Computed values

compound	functional	remark	energy of formation [eV]
three-coordinate oxygen vacancy neighboring titanium and scandium in the polar HfO2 polymorph at a relative chemical potential Δμ(O) of −4.5 eV	VASP (HSE06 single points, Freysoldt)	Fermi level 2 eV below the conduction edge	1.66